Simulation summary

Q: What does r2SCAN molecular dynamics give for the recoil ejection of HfCl from the surface of HfO2(-111) in its monoclinic phase, terminated by 2.3 terminal and 2.3 bridging OH per square nanometre, with OH then replaced by Cl at a density of 3.1 per square nanometre (collective outward surface-normal recoil of 24.47 eV on HfCl with its co-shared ligands, 6 Hf-O, 1 Hf-Cl and 1 Cl-Hf substrate bonds, Hf 2.51 Å below the highest atom, 1.31 nm² cell, 0 K, one trajectory)?
A: The gain in potential energy (at 11.8 fs) is 1.87 eV, the gain in potential energy (at 22.3 fs) is 3.76 eV, the gain in potential energy (at 35.8 fs) is 5.45 eV, the gain in potential energy (at 47.8 fs) is 6.92 eV, the gain in potential energy (at 62.8 fs) is 8.20 eV and the gain in potential energy (at 77.8 fs) is 8.86 eV.